Simulation summary

According to MACE-MPA-0 (machine-learned potential), Ti2Pd3(001) surface [Cmcm, no. 63] (6.8 Å film) has a surface energy of 1.44 J/m2.

According to GGA-PBE, TiVCo2Si2(010) surface [P21/m, no. 11] (7.2 Å film) (remark: doubtful: it includes the strain energy of another functional's geometry) has a surface energy of 2.73 J/m2.

According to GGA-PBE, Au3AgIn(11-20) surface [P3m1, no. 156] (4.6 Å film) has a surface energy of 0.62 J/m2.

At the DFT-LDA level, InPbTe2(110) surface [P4/mmm, no. 123] (9.5 Å film) (remark: doubtful: it includes the strain energy of another functional's geometry) shows a surface energy of 0.34 J/m2.